First-principles data

At the LAK on r2SCAN geometries level, a Ga atom (bonded to 3 O and 1 H; to 4 O without the defect; 1.69 Å from the defect) at interstitial H (charge -1; as H on metal; nearest metals Zn at 1.7 Å, Ga at 1.7 Å, Ga at 3.2 Å, Ga at 3.3 Å and Ga at 3.4 Å) in amorphous gallium zinc oxide with an atomic Ga:Zn ratio of 2:1 (remark: such values missed their lab check; a learned potential made the glass; usually not the lowest form at this charge; includes a lasting rearrangement of the glass) shows a quadrupole coupling C_Q of ⁷¹Ga of 24.5 MHz.